{"compound": "HPN2", "space_group": "P212121", "system": "(100) surface, 9.3 Å thick", "method": "HISS", "calculated minimum direct energy gap [eV]": 4.008}
{"compound": "Ga8N3As4Sb", "space_group": "P3m1", "method": "MGGAC", "DOS near EF (about ±0.4 eV) [states/eV per atom]": 0.064}
{"compound": "PrCd2", "space_group": "P6/mmm", "method": "DFT (PBEsol)", "calculated E_gap [eV]": 0.0}
{"compound": "Zn3TiZr2", "space_group": "P4/mmm", "method": "PET-MAD-S 1.6 (machine-learned potential)", "remark": "without LO-TO splitting", "maximum zone-center phonon frequency (no LO-TO splitting) [cm^-1]": 217}